* tetragonal Ca2Al3As3 (P4mm, tetragonal): SevenNet-0 (machine-learned potential) elastic constant C44 3.56 GPa
* tetragonal ScInN2 (P4/mmm, tetragonal): DFT-PBEsol lowest optical phonon at the zone centre (negative if imaginary) 150.6 cm⁻¹
* polar orthorhombic HfO2 (Pca21, orthorhombic): PBE0@PBE calculated smallest direct gap 7.313 eV [lab value: HfO2 (phase not stated): smallest direct gap 5.9 eV]
* orthorhombic W3MoS8 (Imm2, orthorhombic), -2% biaxial strain in the (010) plane: GFN1-xTB (tight binding) hole mass (harmonic mean over directions) 1.077 m_e